{"compound": "alpha-ditantalum carbide", "space_group": "P-3m1", "system": "(11-20) biaxial strain, ε = -0.8%", "method": "r2SCAN+SOC", "mean density of states in a window of roughly ±0.2 eV centred on EF [states/eV per atom]": 0.203, "strain energy per atom [meV/atom]": 3.141, "average in-plane stress (σxx + σyy)/2 (tensile > 0) [GPa]": -4.577}
{"compound": "MoS3SeW", "space_group": "P3m1", "system": "+2.4% strain applied along the [0001] axis", "method": "GFN1-xTB (tight binding)", "remark": "doubtful: it relaxed to a cell whose proportions differ from the given one's by over 8%", "calculated energy band gap [eV]": 0.71}
{"compound": "SrCaPt3Zn", "space_group": "R3m", "system": "at 5 GPa", "method": "r²SCAN", "length of lattice vector a [Å]": 5.554, "lattice parameter c [Å]": 12.38, "D_calc [g/cm^3]": 11.73, "avg. NN distance rNN [Å]": 2.752, "minimum first-shell distance around Pt [Å]": 2.610, "longest Pt bond length in the first coordination shell [Å]": 3.189}
{"compound": "Ba-Y-Zn compound BaYZn", "space_group": "P4/mmm", "method": "OFR2", "remark": "doubtful: it includes the strain energy of another functional's geometry", "formation energy [eV atom⁻¹]": -0.06}
{"compound": "tin silicide (SnSi5)", "space_group": "I-4m2", "system": "at 4.5 GPa", "method": "PET-OMAD-S (machine-learned potential)", "directionally averaged lattice thermal conductivity κL at 300 K [W/(m K)]": 24.01, "κ_lat ⊥ c at 300 K [W/(m K)]": 28.72, "lattice thermal conductivity (κxx + κyy + κzz)/3 at 300 K with one isotope per element [W/(m K)]": 25.41}
{"compound": "wurtzite ZnO", "space_group": "P63mc", "system": "+2.4% biaxial strain in the (10-10) plane", "method": "HSE06", "calculated energy band gap [eV]": 2.36, "expt.": "unstrained ZnO (hexagonal, P63mc): band gap 3.3 eV"}
{"compound": "Nb3Ru", "space_group": "Immm", "method": "PBEsol", "atomic volume [Å³ per atom]": 16.4}
{"compound": "Hf-Ti-V-Mn compound HfTiV4Mn6", "space_group": "I4/mmm", "method": "r²SCAN", "remark": "doubtful", "atomic volume [Å³ per atom]": 14.6}
{"compound": "GeO6Y2Zn", "space_group": "R-3", "method": "r²SCAN", "atomic volume [Å³ per atom]": 11.1}
{"compound": "C7Ge5Ti2", "space_group": "R3m", "system": "(0001) biaxial strain, ε = -1.2%", "method": "r2SCAN+D3(BJ)-ATM", "atomic volume [Å³ per atom]": 12.0}
{"compound": "dicobalt boride", "space_group": "I4/mcm", "system": "at 8 GPa", "method": "r²SCAN", "remark": "without LO-TO splitting", "highest optical phonon frequency at Γ [1/cm]": 554}
{"compound": "lithium copper titanium sulfide (Li2Cu2TiS4)", "space_group": "I-42m", "method": "evGW0@r2SCAN", "calculated energy band gap [eV]": 3.15}
{"compound": "W-Pt compound WPt5", "space_group": "P-62m", "system": "at 6 GPa", "method": "PBEsol", "atomic volume [Å³ per atom]": 14.8}
{"compound": "Al2As3Bi2In3", "space_group": "R3m", "method": "r²SCAN", "formation energy [eV atom⁻¹]": -0.23}
{"compound": "chalcopyrite BCuSe2", "method": "HSE06", "formation energy [eV atom⁻¹]": -0.25}
{"compound": "D022 titanium trialuminide", "space_group": "I4/mmm", "method": "PET-OMAD-S (machine-learned potential)", "formation energy [eV atom⁻¹]": -0.41, "expt.": "formation enthalpy -146.44 kJ/mol, or -0.37944 eV/atom (298 K)"}
{"compound": "cadmium lead phosphide (CdPbP2)", "space_group": "I-42d", "method": "r²SCAN", "B0 [GPa]": 56}
{"compound": "ZrRuFePb", "space_group": "F-43m", "method": "SevenNet-0 (machine-learned potential)", "shear modulus (VRH average) [GPa]": 17.07, "modulus of elasticity (Hill average) [GPa]": 49.40, "elastic stiffness constant C11 [GPa]": 157.9, "elastic stiffness constant C12 [GPa]": 156.0, "elastic stiffness constant C44 [GPa]": 52.26, "VRH Poisson's ratio": 0.447}
{"compound": "Mg3STe3Zn", "space_group": "R3m", "method": "PET-OMAD-S (machine-learned potential)", "atomic volume [Å³ per atom]": 29.1}
{"compound": "Ca5Se4Te", "space_group": "Immm", "system": "at 1.5 GPa", "method": "rev-vdW-DF2", "atomic volume [Å³ per atom]": 26.2}
{"compound": "lead strontium niobium oxide (Pb3SrNb2O9)", "space_group": "P-3m1", "method": "SG4", "minimum optical phonon frequency ω_min at the Γ point (imaginary modes negative) [1/cm]": -139.1, "orientationally averaged electronic relative permittivity εr,∞": 5.440, "zero-frequency electronic refractive index (directional average)": 2.332, "linear birefringence (e-ray index minus o-ray index)": -0.433}
{"compound": "MgAgNiAl", "space_group": "F-43m", "method": "EAM (force field)", "minimum optical phonon frequency ω_min at the Γ point (imaginary modes negative) [1/cm]": 120.1}
{"compound": "wurtzite magnesium telluride", "system": "shear strain of +1.5% between the [11-20] and [1-100] directions", "method": "mTASK", "calculated energy band gap [eV]": 5.27, "expt.": "unstrained MgTe (β, wurtzite, P63mc): band gap 3.49 eV (direct)"}
{"compound": "Ca-Au compound CaAu", "space_group": "Cmcm", "method": "r²SCAN", "length of lattice vector a [Å]": 4.036, "unit-cell parameter b [Å]": 11.04, "lattice parameter c [Å]": 4.535, "D_calc [g/cm^3]": 7.794, "avg. NN distance rNN [Å]": 2.982}
{"compound": "Ta3NbC2", "space_group": "Pm", "method": "SCAN", "remark": "doubtful: it includes the strain energy of another functional's geometry", "formation energy [eV atom⁻¹]": -0.62}
{"compound": "hafnium aluminum silicide (Hf2AlSi2)", "space_group": "Immm", "method": "HSE03", "atomic volume [Å³ per atom]": 16.7}
{"compound": "Cd4SeTe4Zn", "space_group": "I-4m2", "method": "PET-OMAD-S (machine-learned potential)", "remark": "without LO-TO splitting", "highest optical phonon frequency at Γ [1/cm]": 185}
{"compound": "niobium tungsten sulfide (NbW2S4)", "space_group": "C2/m", "method": "r²SCAN", "remark": "without LO-TO splitting", "highest optical phonon frequency at Γ [1/cm]": 401}
{"compound": "Mo-Pt-Ni compound Mo2PtNi", "space_group": "Pmmm", "method": "PET-OMAD-S (machine-learned potential)", "atomic volume [Å³ per atom]": 13.9}
{"compound": "CuSeTeY", "space_group": "R-3m", "system": "at the lattice parameters of LaCuSeTe", "method": "MACE-MPA-0 (machine-learned potential)", "remark": "without LO-TO splitting", "highest optical phonon frequency at Γ [1/cm]": 180}
{"compound": "BIn3N2P2", "space_group": "P-4m2", "system": "(001) biaxial strain, ε = +1.5%", "method": "PBEsol", "calculated energy band gap [eV]": 0.00}
{"compound": "LaGe5", "space_group": "Immm", "system": "+1.5% biaxial strain in the (100) plane", "method": "PBEsol", "mean density of states in a window of roughly ±0.2 eV centred on EF [states/eV per atom]": 0.435, "strain energy per atom [meV/atom]": 3.849, "average in-plane stress (σxx + σyy)/2 (tensile > 0) [GPa]": 1.984}